Task: estimate the rev-vdW-DF2 result for OH on the methylcyclopentadienyl-modified Ir(211) slab (initial MeCp surface density 1.6 per nm²) (1.82 nm² surface supercell) (remark: this method missed its lab check on clean surfaces).
Answer: formation energy w.r.t. H2O(g) + H2(g) -0.62 eV

Task: estimate the r2SCAN-D4//ωB97X-D3(BJ) result for the gas-phase dissociation FeCpMe(CO)2 → FeCp(CO)2 + CH3 (remark: not checked against measurements).
Answer: BDE at 0 K 1.74 eV

Q: What does rev-vdW-DF2 give for the surface reaction (CH3)2NNH2* → N(CH3)2* + NH2* on the (0001) facet of Ru precovered with 2.5 acac nm⁻² (1.59 nm² cell, acac: acetylacetonate)?
A: The N–N distance at the transition state (breaking bond) is 1.92 Å, the abs(ν_imag) at the TS, rigid slab is 368 cm-1, the net QTAIM charge on the adsorbate in the transition state is -0.06 e and the E_ZPE(TS) − E_ZPE(IS) is -0.10 eV.

Task: estimate the PBEsol on HSE06 geometries result for Ca on Al's site next to Sc on Al's site in wurtzite AlN (space group P63mc) (charge +1, spin 1, about Cs symmetry).
Answer: summed spin population Σρ(Al) 0.03 electrons, summed spin population Σρ(Ca) 0.09 electrons, summed spin population Σρ(N) 1.88 electrons and summed spin population Σρ(Sc) 0.00 electrons

Q: What does DD-PBE0 on HSE06 geometries give for the Mg(Si)-P(C) associate in 4H-SiC (4H polytype, charge 0, spin 1/2, on the quasi-cubic site of C and the quasi-cubic site of Si, about Cs symmetry, nucleus: Si with 4 C at 1.85 to 1.89 Å, 1.85 Å from the atom with the most spin, mean of 2 alike)?
A: The atomic spin population (Voronoi partitioning) is 0.002 electrons.

Q: What does r2SCAN on r2SCAN+rVV10 geometries give for the adsorbed product of the step Ge-H* + AlMe2(OiPr) → Ge-AlMe(OiPr)* + CH4 on H/Ge(100)-(2×1) (1 ML, one H per dimer atom) (0.78 nm⁻² coverage) (remark: the product may have lower forms)?
A: The ΔE_vac (adsorbate-covered minus adsorbate-free surface) is -0.08 eV.

Task: estimate the r2SCAN result for a freestanding nanowire (growth direction [100], diameter 0.59 nm) of cubic Os-Al compound OsAl (space group Pm-3m) (Al3Os3 per period, 6 atoms in total) (remark: not checked against measurements; magnetic here, unlike the bulk, perhaps spuriously).
Answer: per-atom excess energy E_exc vs. bulk (0 K) 1.743 eV per atom and excess energy normalized by the nominal surface area at 0 K 3.04 J m⁻²

Task: estimate the RPBE on rescaled r2SCAN geometries result for a freestanding 0.48-nm-thick (10-10)-oriented thin film of hexagonal Re (space group P63/mmc) (4 atomic layers, Re termination top and bottom, bulk-truncated d12 = 0.80 Å).
Answer: Fermi-level DOS per atom 0.849 states/(eV atom)

Task: estimate the r2SCAN result for Re(W) in cubic W (space group Pm-3n) (energetically preferred site among the inequivalent ones).
Answer: Bader charge on Re -0.97 e, local magnetic moment on Re 0 μB, relaxation volume ΔV_rel -1.5 Å3 and d_min(Re-W) 2.81 Å

Task: estimate the r2SCAN result for an O atom (bonded to 2 In and 2 Zn; 3.90 Å from the defect) at an O vacancy holding one H (charge -1; as H on metal; the missing O was bonded to 1 In and 2 Ga; nearest metals Ga at 1.6 Å, In at 1.7 Å, Ga at 2.1 Å, In at 3.5 Å and In at 3.6 Å) in amorphous oxide with a metal composition of In:Ga:Zn = 4:1:1 (remark: such values missed their lab check; a learned potential made the glass; it may ionize in a larger cell; metals trap two of the electrons, and in HSE06 such forms are almost never as stable as charge +1; the sign means little, as η is near 1).
Answer: ¹⁷O QCC (C_Q) 1.35 MHz and EFG asymmetry parameter η 0.95

Q: What does LAK on r2SCAN geometries give for an H atom (of a hydroxyl; nearest O at 0.986 and 1.83 Å; its O has In at 2.21 Å (which has 6 O), In at 2.23 Å (5 O)) at an O vacancy holding two H (charge +2; as one H on metal and a hydroxyl; the missing O was bonded to 4 In; nearest metals In at 1.9 Å, In at 2.0 Å, In at 2.4 Å, In at 2.6 Å and In at 3.3 Å) in amorphous indium zinc oxide with an atomic In:Zn ratio of 2:1 (remark: such values missed their lab check, which had only other elements; a learned potential made the glass; includes a lasting rearrangement of the glass)?
A: The quadrupolar coupling C_Q(²H) is 0.229 MHz and the EFG asymmetry parameter η is 0.09.

Task: estimate the r2SCAN result for an O atom (neighbours In at 2.13 Å (which has 6 O), In at 2.24 Å (5 O), In at 2.25 Å (5 O), In at 2.31 Å (5 O); 2.89 Å from the defect) at an O vacancy holding two H (charge 0; as two H on metals; the missing O was bonded to 3 In; nearest metals In at 2.0 Å, In at 2.1 Å, In at 2.2 Å, In at 3.3 Å and Zn at 3.3 Å) in amorphous indium zinc oxide with an atomic In:Zn ratio of 5:1 (remark: not checked against measurements; a learned potential made the glass; with the core hole its sign may differ).
Answer: O 1s XPS binding energy shift (initial-state approximation) referenced to the mean of all O sites in the defect-free film 0.36 eV and initial-state contribution to the O 1s binding energy shift, referenced to the same atom with no defect present 0.47 eV

Q: What does r2SCAN molecular dynamics give for the recoil ejection of AlF from the surface of rearranged form of amorphous Al2O3 with OH, then modified (OH replaced by F: 3.6 per nm²) (kick along the outward normal to the group AlF as a whole with ligands that it shared with its neighbours, which has 4 Al-O and 1 F-Al bonds to the surface and whose Al lies 2.39 Å below the highest atom, 1.11 nm² cell at 0 K, one trajectory after a recoil of 28.56 eV) (remark: a learned potential made the glass)?
A: The surface-normal KE of AlF at 42.89 fs is 7.24 eV, the surface-normal KE of AlF at 51.81 fs is 5.47 eV, the surface-normal KE of AlF at 63.55 fs is 4.11 eV, the surface-normal KE of AlF at 74.8 fs is 3.87 eV and the surface-normal KE of AlF at 87.94 fs is 3.75 eV.

Task: estimate the r2SCAN result for Sb at an Ta site in a-Ta75Si25 (mean across local environments, one per site) (remark: not checked against measurements; a learned potential made the glass; only 2 sites gave a value; sites were chosen for an easy hop of the host's atom).
Answer: vacancy binding energy, Eb, with a neighbouring Ta vacancy (positive if attractive) 0.31 eV

Q: What does transition-state theory with Eckart tunneling on CCSD(T)//ωB97X-D3(BJ) give for the gas-phase oxidative addition IrH(CO)3 + CH3OH → IrH2(CH3O)(CO)3 (remark: the same calculation in ωB97M-V missed its lab check on rates; may be far slower at low pressure; its basis overbinds saddles with such heavy atoms, so the barrier is probably too low)?
A: The base-10 logarithm of the limiting high-pressure rate constant k∞ in cm³ molecule⁻¹ s⁻¹ at 100 °C is -31.3, the base-10 logarithm of the limiting high-pressure rate constant k∞ in cm³ molecule⁻¹ s⁻¹ at 200 °C is -27.9, the base-10 logarithm of the limiting high-pressure rate constant k∞ in cm³ molecule⁻¹ s⁻¹ at 300 °C is -25.6 and the base-10 logarithm of the limiting high-pressure rate constant k∞ in cm³ molecule⁻¹ s⁻¹ at 400 °C is -23.9.

Q: What does r2SCAN ΔSCF give for an O atom (bonded to 2 Si at 1.62 to 1.65 Å with an angle of 127°; 2.8 Å from the defect's centre; 4.3 Å into the amorphous SiO2 from the electrode's outer plane) at N on O's site (1.9 Å into the amorphous SiO2 from the electrode's outer plane) in a stack of a-SiO2 between two TiN(001) contacts (1.7 extra O/nm²) (remark: atoms' shifts narrowly missed their lab check; one small model of the interface)?
A: The O 1s core-level shift (CLS) referenced to the same atom in the defect-free cell is -0.51 eV.

Task: estimate the RPBE on r2SCAN geometries result for diffusion of interstitial Re in tetragonal molybdenum silicide (MoSi2) (space group I4/mmm) (remark: not checked against measurements).
Answer: activation energy for migration within the (001) plane 1.28 eV, 3D migration barrier 2.02 eV, E_int − E_min, with E_int for the true interstitial and E_min for the lowest-energy form, on a host site 0.08 eV and Em for the direct interstitial mechanism, solute never residing on a host site 1.19 eV

Q: What does r2SCAN give for an O atom (bonded to 3 In and 1 Ga; 3.99 Å from the defect) at an O vacancy (charge +2; the missing O was bonded to 2 In and 1 Ga; nearest metals Ga at 1.8 Å, In at 2.0 Å, In at 2.5 Å, In at 3.4 Å and Zn at 3.5 Å) in amorphous oxide with a metal composition of In:Ga:Zn = 3:1:1 (remark: such values missed their lab check; a learned potential made the glass; includes a lasting rearrangement of the glass)?
A: The ¹⁷O QCC (C_Q) is -1.66 MHz and the EFG asymmetry parameter η is 0.44.

Q: What does HSE06 give for an O vacancy near the interface of ZrO2/SiO2 on Si(001) (2.3 Å into the amorphous SiO2 from interface 3, the second interface of SiO2 with ZrO2, at a site bonded to 2 Si) (remark: one site in one model; a metastable level; includes a wider rearrangement of the stack; not converged with the cell's size; this method missed its lab check)?
A: The +2/+1 trap level above the silicon valence band edge is 1.00 eV, the (+2/+1) charge transition level below the CBM of Si is 0.12 eV, the (+2/+1) charge transition level above the VBM of amorphous ZrO2 is 4.30 eV, the (+2/+1) charge transition level below the CBM of amorphous ZrO2 is 0.76 eV, the (+2/+1) charge transition level above the VBM of amorphous SiO2 is 4.82 eV and the (+2/+1) charge transition level below the CBM of amorphous SiO2 is 2.65 eV.

Q: What does r2SCAN+rVV10 give for a surface O atom (bonded to 4 Zn; 1.6 Å below the adsorbate-free surface's top heavy atom) beside intact adsorbed EtSH on fluorinated wurtzite-phase ZnO(10-10) carrying 11.9 F/nm² (0.75 nm⁻² coverage) (remark: the surface is metastable, as it has a lower form; a bond of the surface opens)?
A: The minimum O–Zn bond length is 1.87 Å and the maximum O–Zn bond length is 2.27 Å.

Q: What does PBEsol (partly with r2SCAN force constants) + T-matrix and Boltzmann transport give for Se(O) in beta-Ga2O3 (space group C2/m) (O site of threefold coordination with two octahedrally coordinated Ga neighbors, +2 charge state, Se displaced off the site, without free-carrier scattering, defect density 1×10^20 cm^-3, orientation-averaged) (remark: the same calculation in r2SCAN missed its lab check on dopants that give free carriers)?
A: The lattice thermal conductivity at room temperature with defect scattering from the mass difference only is 15.8 W/(m K).

Q: What does HSE06 give for As(i) in cubic ordered Mg0.125Zn0.875Se (space group F-43m) (alloy with an ordered atomic arrangement) (remark: the guest may have taken a host atom's site)?
A: The distance between As and its nearest neighbor Se in the +3 charge state is 2.40 Å.

Task: estimate the PBEsol with a finer k-mesh on r2SCAN+rVV10 geometries result for a short-circuited VN(111)/GaN(0001)/VN(111) capacitor with a wurtzite film and N-terminated electrodes (8 cation layers, mismatch taken up by straining the rock-salt VN, abrupt interfaces, no domain walls) (remark: the same calculation in r2SCAN+rVV10 missed its lab check; an electrode reconstructed; sensitive to spin; includes any change in the interface's bonding).
Answer: change in electron Schottky barrier height on polarization reversal (P away from minus toward the electrode) -0.24 eV

Task: estimate the HISS result for Si-site Al near the boundary between SiO2 and polar-face 4H-SiC (1.3 Å into the amorphous SiO2 from interface 2, the C face, (000-1), of 4H-SiC against SiO2, at a site bonded to 1 C + 3 O) (remark: one site in one model; the same calculation in HSE06 missed its lab check).
Answer: effective correlation energy U for defect charge q = 0 0.29 eV